Simulation summary

crystal; space group; case; method; remark; result
GaSb (gallium antimonide); -; H substitutional on Sb (H(Sb)), defect charge -2, off-center H resembling an interstitial next to a vacancy, scattering by free carriers excluded, 1e20 defects per cm³; PBEsol (partly with r²SCAN force constants) + T-matrix and Boltzmann transport; "the same calculation in r2SCAN missed its lab check on dopants that give free carriers; the defect's scattering is probably a little low; from a small supercell, whose images affect the defect strongly; the host's gap nearly or wholly closes in this functional; rough, as an atom is too loosely held to be harmonic"; lattice thermal conductivity at 300 K with defect scattering from force-constant changes only 5.93 W/m·K
an isolated pair of neutral Be and Cd atoms; -; lowest electronic state found, relative to the separate atoms; scalar-relativistic PBE0; not checked against measurements; "V(r = 0.4 Å) 776.0 eV; V(r = 0.45 Å) 566.6 eV; V(r = 0.5 Å) 426.0 eV; V(r = 0.6 Å) 255.5 eV; V(r = 0.7 Å) 156.9 eV; V(r = 0.8 Å) 95.89 eV"
a Ga dangling bond (backed by three N) near the interface of Al2O3 on Al0.25Ga0.75N(0001); -; 0.9 Å into the Al0.25Ga0.75N from interface 1, the Ga face, (0001), of Al0.25Ga0.75N against Al2O3, total charge 0, reaction: Ga-H + H2O → Ga-OH + H2; RPBE; "one path at one site in one model; the products have a lower arrangement; not checked against measurements"; "reverse reaction barrier 0.77 eV; energy of reaction (final minus initial state) 0.14 eV"
polar orthorhombic Hf₀.₅Zr₀.₅O₂ (space group 29) with cation-site Sc at 6.25% and compensating O vacancies on 1.56% of the O sublattice; -; zero stress, single Hf₁₅Zr₁₅Sc₂O₆₃ SQS, homogeneous polarization switching via the tetragonal phase; PBEsol; "the same calculation in r2SCAN+rVV10 missed its lab check; real films switch at far lower fields"; "forward intrinsic coercive field (maximum-slope estimate from the switching path) 11.3 MV/cm; intrinsic coercive field from max. dE/dP along the path, backward switching 10.8 MV/cm"
SiI adsorbed on Mo(110) precovered with 16.9 Si per nm²; -; 1.12 nm² cell; r²SCAN+rVV10//rev-vdW-DF2; "the same calculation in rev-vdW-DF2 missed its lab check on clean surfaces; the surface itself rearranges"; "E_f [SiH₄(g)/HI(g)/H₂(g) reference] -1.07 eV; coverage-induced change in adsorption energy from the clean surface (positive if weaker) 1.61 eV"
a-InGaZnO₄; -; O atom (bonded to 2 In, 1 Ga and 1 Zn at 1.89 to 2.19 Å), quenched structure 1, no defects; LAK on r²SCAN geometries; "such values missed their lab check; a learned potential made the glass"; ¹⁷O quadrupole coupling constant (C_Q) 2.49 MHz
Si; -; interstitial Ru (Ruᵢ), charge -1, spin 1/2, about D2d symmetry, nucleus: Si with 4 Si at 2.31 to 2.35 Å, 4.75 Å from the atom with the most spin, mean of 4 alike; DD-PBE0 on HSE06 geometries; the isotropic part lacks core polarization; "isotropic hyperfine interaction with the ²⁹Si nucleus 4.29 MHz; axial spin-dipolar term b of the ²⁹Si A-tensor (A∥ = a_iso + 2b) -0.06 MHz"
amorphous SiO₂ surface with 4.1 OH groups per nm²; -; "band of the rock of CH3 bonded to Si (mixed with the antisymmetric Si-C stretch of CH3 bonded to Si; motion of the slab's own bonds; the 3rd highest in wavenumber of 3 such; 3 modes per cell) at the reacting site after the step O-H* + SiMe3Cl → O-SiMe3* + HCl, cell area 1.5 nm²"; rev-vdW-DF2; "not checked against measurements; one small patch, and a learned potential made the glass; the product may have lower forms; less sure, as it couples to atoms that were held"; IR intensity per cell with the field normal to the surface 33 km/mol
bixbyite In₂O₃; Ia3̄; C–vacancy defect pair (C(O)–V(O)), charge +1, spin 1/2, about C1 symmetry, nucleus: In with 5 O at 2.12 to 2.23 Å and 1 C at 2.45 Å, 2.45 Å from the atom with the most spin; DD-PBE0 on HSE06 geometries; this charge is never the stable one; "e²Qq/h of ¹¹⁵In 82.8 MHz; integrated spin magnetization in the atom's Voronoi volume 0.057 electrons"
the gas-phase reaction BCl3 → BCl2 + Cl; -; -; r²SCAN-D4//PBE0-D3(BJ); not checked against measurements; heat of reaction, ΔH, at 298 K 481.4 kJ/mol
coherent, periodic (111) multilayer of perovskite-phase SrTiO₃ and CaTiO₃; -; 1/3 cation-layer repeat, stress σ = 0, SG P21, axes a_pc ≤ b_pc ≤ c_pc; PBEsol; "not checked against measurements; functionals disagree on how polar it is; the cell is polar, so this may be a frozen ferroelectric's response; omits the quantum motion that keeps real SrTiO3 non-polar"; ionic contribution to the polarization based on formal charges 7.6 μC/cm2
rutile SnO₂; -; vanadium substitutional on Sn; HSE06; this method missed its lab check; "most positive stable charge state 1 e; q_min (lowest stable charge state) -1 e"
protonolysis reaction CrO₂Cl₂(g) + HCOOH(g) → CrO₂(HCOO)Cl(g) + HCl(g); -; -; transition-state theory with Eckart tunneling on r²SCAN-D4//ωB97X-D3(BJ); the same calculation in ωB97M-V missed its lab check on rates; "log10 of the bimolecular rate constant in cm³/(molecule·s) at 100 °C (high-pressure limit) -21.7; log10 of the bimolecular rate constant in cm³/(molecule·s) at 200 °C (high-pressure limit) -20.2; log10 of the bimolecular rate constant in cm³/(molecule·s) at 300 °C (high-pressure limit) -19.2; log10 of the bimolecular rate constant in cm³/(molecule·s) at 400 °C (high-pressure limit) -18.5"
the hcp Ti(0001) / bcc W(110) junction; -; listed from the bottom up, matched at 14:15 surface cells, strained by up to 1%, close-packed rows parallel; LDA + Landauer transport; "the same calculation in r2SCAN missed its lab check; an idealized interface; may not be converged; its magnetic state is unsure"; "ASR (area-specific resistance) 2.68 fΩ m²; average probability that an electron coming from the lower Ti is reflected 64.4 %; mean electron reflection probability for incidence from the upper W 72.5 %; area-normalized Landauer conductance 0.2556 ×10¹⁵ S/m²"
single Ag-for-W substitution 5.1 Å under the terminating Si plane of tetragonal WSi₂(112); -; -; RPBE on rescaled rev-vdW-DF2 geometries; the same calculation in rev-vdW-DF2 missed its lab check on pure metals; Ag-for-W substitution energy vs. solid silver and tungsten 3.24 eV
Ti(NH2)Cp adsorbed on N/Ti-terminated TiN(100); -; -; rev-vdW-DF2; -; "shortest Ti-N distance (adsorbate Ti, surface N) 1.94 Å; shortest titanium-titanium bond from adsorbate to surface 2.90 Å; shortest N-Ti distance (adsorbate N, surface Ti) 2.18 Å; maximum Ti-C bond length within the adsorbate 2.42 Å; maximum C-C bond length within the adsorbate 1.44 Å; intramolecular Ti–N bond length of the adsorbed species 2.04 Å"
gaseous SOCl2; -; name: thionyl chloride; ωB97X-D3(BJ); -; "Hirshfeld charge of the sulfur atom 0.40 e; Hirshfeld charge of the oxygen atom -0.26 e; Hirshfeld atomic charge of each Cl -0.07 e"
N_O in amorphous In-Ga-Zn-O (In:Ga:Zn = 1:2:1); -; where the host O atom was bonded to Ga at 1.95 and 1.98 Å, to Zn at 2.03 Å and to In at 2.16 Å; r2SCAN; "a learned potential made the glass; not checked against measurements, and a related check on crystals missed; the RPA puts such levels lower in energy; one site in one model"; transition level ε(+1/-1) measured down from the CBM 0.73 eV
copper–bromine neutral-atom pair in isolation; -; lowest state found, referenced to the free atoms; scalar-relativistic ωB97M-V; not checked against measurements; V(r = 2 Å) -3.186 eV
lone Na adatom on a suspended 1T-PtSe₂ sheet, one layer thick, with a single Pt vacancy; -; -; RPBE on r²SCAN+rVV10 geometries; the same calculation in r2SCAN+rVV10 missed its lab check; "saddle-point energy for passing through, measured from the free-atom limit -1.29 eV; transition-state energy for passing through the sheet, relative to an adatom on the pristine sheet -0.06 eV"
NaTl; Fd-3m; r2SCAN structure; LAK + Boltzmann transport with a constant mean free path; "the same calculation in r2SCAN missed its lab check; the lattice has imaginary phonons at 295 K in one or more functionals"; normal Hall coefficient at 295 K (low field, negative for n-type conduction) -7.81 ×10⁻¹⁰ m³/C
near-interface Si dangling bond backed by three N, Si₃N₄ on the polar faces of GaN; -; 5.1 Å into the amorphous Si3N4 from interface 2, the N face, (000-1), of GaN against Si3N4, total charge 0, reaction: Si-H + H′2 → Si-H′ + HH′; r2SCAN; "one path at one site in one model; not checked against measurements"; energy of reaction (final minus initial state) 0.00 eV
HfSi; Pnma; (011) surface, outer planes as cut: Hf2/Si2/Si2/Hf2 at depths of 0.0/0.8/1.5/2.3 Å, axes: 6.9 × 3.8 × 5.2 Å; RPBE//rev-vdW-DF2; not checked against measurements; surface energy per unit area 1.98 J/m^2
CCCHCC(ads) → CCCCC(ads) + H(ads) on CoAl(110) with mixed Al/Co termination; -; -; harmonic transition-state theory on optB88-vdW//rev-vdW-DF2; the same calculation in rev-vdW-DF2 missed its lab check on barriers; "base-10 logarithm of the forward reaction rate constant in s⁻¹ at 200 °C -3.2; base-10 logarithm of the forward reaction rate constant in s⁻¹ at 300 °C -0.3; base-10 logarithm of the forward reaction rate constant in s⁻¹ at 400 °C 1.7; log10 of the reverse rate coefficient in s⁻¹ per surface site at 300 °C, for unit coverages of the reacting species 4.2"
formation of AsH₃ and AlCl₂(OH)(H₂O) from H₂O and AlCl₂(AsH₂)(H₂O) in aqueous solution; -; solutes in molecular (undissociated) form, 1 M in pure water, implicit solvation only; PBE0-D3(BJ)/SMD//B3LYP-D4; checked against only a few measurements; ΔG_rxn at 25 °C -67.8 kJ/mol
orthorhombic HfZrO₄ (hafnium zirconium oxide); Cmmm; Ta substitutional on Hf (Ta(Hf)); G0W0@r²SCAN + r²SCAN relaxation energies; "spin-orbit coupling matters here, and is left out; less sure for a partly filled d or f shell; the carriers may be the host's own; a charge may not be stable; the host's gap may be too narrow; not converged with the cell's size; not checked against measurements"; transition level ε(-2/-3) measured from the VBM 5.15 eV
amorphous Al2O3 with 7.2 F per nm²; -; C atom (bonded to 3 H, and to Al of the surface) of intact adsorbed AlMe3, coverage 0.90 per nm²; r²SCAN+rVV10; "one small patch, and a learned potential made the glass; the surface is metastable, as it has a lower form; partly dissociated, with a bond stretched by over 18%; at best metastable, as a reacted form is lower; a bond of the surface opens"; "length of the shortest carbon–hydrogen bond 1.09 Å; longest C–H bond length 1.10 Å; adsorbate–substrate bond distance d(C–Al) 2.01 Å; Δz above the uppermost heavy atom of the adsorbate-free surface 0.5 Å"
krypton–zirconium neutral-atom pair in isolation; -; interaction energy as a fraction of the bare internuclear repulsion, lowest state identified; scalar-relativistic r²SCAN; "not checked against measurements; r2SCAN's free Zr atom has a configuration that isn't the lowest in CCSD(T)"; "interatomic screening function at 1.6 Å separation 0.00160; interatomic screening function at 1.8 Å separation 0.000872; interatomic screening function at 2 Å separation 0.000460; interatomic screening function at 2.2 Å separation 0.000234; interatomic screening function at 2.4 Å separation 0.000107; interatomic screening function at 2.6 Å separation 4.41e-05"
Al2Lu; Fd-3m; Cl on Lu's site; PBEsol + defect scattering theory; not checked against measurements; residual resistivity per atomic percent in the dilute limit 32.2 μΩ cm per at.%
P-doped SiGe (F-43m, 8.7×10²⁰ cm⁻³, 3.7% of Ge sites substituted); -; ordered alloy, periodic dopants in charge state q = 0, undoped lattice parameters from r2SCAN; r2SCAN; not checked against measurements; spin-orbit-induced change in the band-filling energy E_F − E_c of the undoped host at equivalent rigid-band electron doping 0.000 eV
Σ33 (225)[1-10] symmetric tilt grain boundary in CsCl-type RuAl; -; -; PBEsol + Landauer transport; "the same calculation in r2SCAN missed its lab check on pure metals' clean boundaries; a lower structure may exist"; "ASR (area-specific resistance) 1.85 fΩ m²; average electron reflection coefficient 71.4 %; area-normalized Landauer conductance 0.3870 ×10¹⁵ S/m²"
GaN (gallium nitride); -; vacancy–F defect pair (V(Ga)–Fᵢ), Cs geometry, charge q = -2; RPBE at r²SCAN's lattice; -; length of the defect's F-N bond 1.470 Å